Task: estimate the GGA-PBEsol result for Ca2SCl2 (space group R-3m, #166).
Answer: me* 0.84 m₀

Q: What does r²SCAN give for a V_Ge⁰ center (10-fold site) in BaPd6Ge4 (space group P-6m2, #187) (33 atoms per supercell)?
A: The density of states within about 0.4 eV of the Fermi energy is 0.401 states/eV per atom.

Task: estimate the HSE06 result for the (100) surface of Rh5Cu (space group C2/m) (11.9 Å film) (remark: doubtful: it includes the strain energy of another functional's geometry).
Answer: surface energy σ 2.43 J/m²

Task: estimate the SevenNet-l3i5 (machine-learned potential) result for a Ni_Cu⁰ center (next to 6 Cu and 6 Ni) in Ni2Cu7 (space group P-31m, #162) (in the nickel-rich limit, using a cell of 27 atoms).
Answer: E_f 0.00 eV